DFT results

formula	space group	case	method	atomic volume [Å3/atom]
AsBi3Nb3Ta	#25	uniaxial strain ε = +2.4% along [010]	DFT (PBEsol)	21.2
AgCCa2Ir	#123	-	vdW-DF-cx	19.5